Simulation summary

single Mo adatom on the Cu_0.75Ni_0.25 top layer of Cu(111) by r2SCAN+rVV10 (remark: the added element's arrangement is assumed) => distance to the nearest Cu atom (at the easiest hop's saddle) 2.55 Å, height above the clean surface's outermost atom (at the easiest hop's saddle) 2.06 Å, Bader charge (at the easiest hop's saddle) 0.43 e, magnitude of its Hirshfeld spin moment (at the easiest hop's saddle) 4.25 μB